First-principles data

When decomposition of adsorbed CCHCCH(O)CH2CH2CC to adsorbed CCCH2CH2CH(C)O and adsorbed CHC on the Ir(100) surface is calculated with r²SCAN+rVV10//rev-vdW-DF2 (remark: the same calculation in rev-vdW-DF2 missed its lab check), the activation energy from the adsorbed reactant is 1.43 eV.
We ran RPBE//rev-vdW-DF2 on the reaction Rh(hfac)(CO)2* → Rh(hfac)(CO)* + CO* on Rh(211) precovered with 5.6 CH3 per nm² (1.78 nm² cell, hfac: hexafluoroacetylacetonate) (remark: the reactant is unbound in this method, so this means little) and found that its activation energy from the adsorbed reactant is 0.36 eV.
We ran rev-vdW-DF2 on MoO2Cl2* → MoOCl2* + O* on Mo(110) precovered with 3.6 C2H5/nm² (A = 1.12 nm²) (remark: this method missed its lab check on clean surfaces' barriers; the layer rearranges into a higher form than its reference, and a lower one may exist; it may split as it lands) and found that its activation energy from the adsorbed reactant is 0.09 eV.
We ran r²SCAN+rVV10//rev-vdW-DF2 on the reaction Ru(Me-amd)2(CO)2* → Ru(Me-amd)(CO)2* + Me-amd* on Ru(10-15) precovered with 17.7 Si per nm² (1.69 nm² cell, Me-amd: N,N'-dimethylacetamidinate) (remark: the same calculation in rev-vdW-DF2 missed its lab check on clean surfaces' barriers; the surface itself rearranges; the layer is metastable; DFT didn't follow the whole path) and found that its activation energy from the adsorbed reactant is 0.19 eV and its transition-state energy referenced to the vapor-phase reactant is -2.77 eV.
We ran optB88-vdW//rev-vdW-DF2 on the reaction Co(tmeda)Cl2* → Co(CH3N(CH3)CH2CHN(CH3)CH3)Cl2* + H* on Si-terminated CoSi2(111) precovered with 8.1 H per nm² (1.49 nm² cell, tmeda: tetramethylethylenediamine) (remark: the same calculation in rev-vdW-DF2 missed its lab check on clean surfaces' barriers; an adsorbed state may be short-lived; it may split as it lands; the layer has a lower arrangement that the search missed; the barrier may be too low, as DFT didn't follow the whole path) and found that its activation energy from the adsorbed reactant is 2.00 eV.